DFT results

Formula & Space group & Theory & Remark & Density of states within about 0.4 eV of the Fermi level [states/eV per atom] \\
\hline
rocksalt InN & Fm$\bar{3}$m, No. 225 & PBE & doubtful & 0.026 \\